Q: What does PBEsol give for the yttrium scandium sulfide Y3ScS4 in Pm-3m?
A: The volume per atom is 20 Å³/atom.

Q: What does PBEsol give for Co2Ni2GeSi in P4mm?
A: The volume per atom is 11 Å³/atom.